Calculated properties

r2SCAN+rVV10 run on rhombohedral Ge₄Sb₂Te₇ [R-3m], (0001) face, terminated by Te over Sb, from the bulk band edges finished: ionization energy = 4.40 eV
r2SCAN run on BaIr0.75Rh0.25In2 [Cmcm], random alloy finished: mixing enthalpy ΔH_mix = 0.3 meV per atom, interaction parameter Ω = 0.007 eV per shared site, theoretical density = 8.48 g/cm3, (V − V_Vegard)/V_Vegard = 0.1 %
HSE06 run on tetragonal PuOF [P4/nmm], (101) face, terminated by OF over Pu, from the bulk band edges finished: ionization energy = 4.27 eV
DD-RSH-CAM run on CdS [P63mc], interstitial Cd (remark: further charges may be stable) finished: transition level ε(+/2+) measured from the VBM = 2.42 eV, transition level ε(+/2+) measured down from the CBM = 0.35 eV, transition level ε(0/+) measured from the VBM = 2.63 eV, transition level ε(0/+) measured down from the CBM = 0.15 eV
r2SCAN run on tetragonal Pd₅AgP [P4/mmm], (100) face, terminated by Pd₃P over Pd₂Ag finished: E_vac − EF = 4.93 eV
r2SCAN with HSE06 band edges run on triclinic SrBi₆O₄(PO₄)₄ [P-1], F_O center, on the 2i (0.32, 0.91, 0.9) site (remark: further charges may be stable) finished: emission bandwidth at room temperature for hole capture by a center of charge -1 = 0.62 eV
HSE06 run on Hg0.371Zn0.629Se [F-43m], random alloy finished: computed energy gap including spin-orbit interaction = 1.19 eV, computed band gap bowing parameter = 0.80 eV
HSE06 run on InSiTe [R-3m], In vacancy finished: transition level ε(-/0) measured from the VBM = 0.12 eV, transition level ε(-/0) measured down from the CBM = 0.78 eV
r2SCAN run on orthorhombic Gd₃RuO₇ [Cmc2₁] finished: minimum Ru–O interatomic distance = 1.91 Å, minimum Gd–O interatomic distance = 2.25 Å
r2SCAN+rVV10 run on Pb0.733Cr0.267Te [Fm-3m], random alloy finished: average magnitude of the local Cr spin moment (atomic spheres) = 3.82 μB, average magnitude of the local Te spin moment (atomic spheres) = 0.06 μB
HSE06 run on 6H-ZnS [P6₃mc], (21-30) face, terminated by ZnS over ZnS, from the bulk band edges finished: conduction band minimum below the vacuum level = 3.51 eV [experiment: ZnS (cubic, F-43m): electron affinity 3.9 eV (298 K)]
r2SCAN+rVV10 run on C2H12F6N2O6P2U2 [P-1], (-111) surface, ending in H over HF finished: E_surf = 0.47 J/m²
r2SCAN with HSE06 band edges run on Li2O2 [C2/m], interstitial H, in equilibrium with the phases into which the crystal would decompose (remark: further charges may be stable) finished: midgap formation energy = 0.65 eV
r2SCAN with HSE06 band edges run on orthorhombic MgPd₂PtO₆ [Cmmm], Li_Mg center, μi fixed by the host's decomposition phases finished: formation energy (charge 0, Fermi level at VBM) = 0.89 eV, formation energy (charge -1, Fermi level at VBM) = 0.90 eV
r2SCAN run on cubic Sc2O3 [Ia-3], Al on Sc's site next to a vacancy of O (remark: at or just beyond a band edge in HSE06) finished: transition level ε(2-/-) measured from the VBM = 4.86 eV
r2SCAN run on hexagonal Fe₃Al₂Ge [P6₃/mmc], neutral Vac_Fe center, in the iron-rich limit finished: defect formation energy = 1.31 eV
r2SCAN+U run on monoclinic Ca₅CoO₆ [C2/m], (10-1) face, terminated by Ca₅CoO₆ over Ca₅CoO₆ finished: Δz of surface O (positive away from the slab center) = -0.05 Å, Δz of surface Ca (positive away from the slab center) = 0.01 Å, Δz of surface Co (positive away from the slab center) = -0.24 Å
r2SCAN run on GdCu2Si2 [I4/mmm], (101) surface, ending in half a plane of Gd over Cu finished: Δz of surface Gd (positive away from the slab center) = -0.25 Å
DD-RSH-CAM run on monoclinic GaAl₂N₃ [Cm], Mg_Ga center, Wyckoff position 2a (0.33, 0, 0.66) (remark: further charges may be stable) finished: transition level ε(-/0) measured from the VBM = 1.14 eV, transition level ε(-/0) measured down from the CBM = 4.27 eV
r2SCAN+rVV10 with HSE06 band edges run on orthorhombic SnS [Pnma], F_S center, under the most favorable growth conditions for the defect (remark: further charges may be stable) finished: formation energy (charge +1, Fermi level at VBM) = 0.27 eV, formation energy (charge 0, Fermi level at VBM) = 1.35 eV, formation energy (charge -1, Fermi level at VBM) = 2.26 eV
r2SCAN with HSE06 band edges run on trirutile-type MgTa₂O₆, N_O center, Wyckoff 4f, x = 0.31, y = 0.31, z = 0 (remark: further charges may be stable) finished: unpaired electron number in the q = 0 state = 1, unpaired electron number in the q = -1 state = 0.00
r2SCAN run on monoclinic Ba₂Ca(BO₃)₂ [C2/m] finished: convex hull distance ΔE_hull = 0.0 meV per atom, cohesive energy per atom = 6.34 eV atom⁻¹, theoretical density = 4.72 g/cm3
r2SCAN run on trigonal Ca₂Ni₃CuSi₂ [P3m1], (10-11) face, terminated by Si over Ni and, on the other side, terminated by Ni over Cu finished: mean surface excess energy per unit area = 1.62 J/m², isotropic part of the mean tensile surface stress = 0.9 N/m
r2SCAN+rVV10 with HSE06 band edges run on triclinic TeSe [P1], Vac_Se center, Wyckoff position 1a (0.5, 0.23, 0.68) (remark: further charges may be stable) finished: ZPL position for hole capture by a center of charge -2 = 0.59 eV, dFC (hole capture, initial charge state -2) = 0.09 eV, mean phonon energy ħω for hole capture at q = -2 = 13 meV, lower bound to the Huang-Rhys S factor for hole capture at a centre in charge state -2 = 7.1, classical nonradiative hole-trapping barrier (defect charge -2 before capture) = 0.71 eV, luminescence peak if a centre of charge -2 captures a hole radiatively = 0.50 eV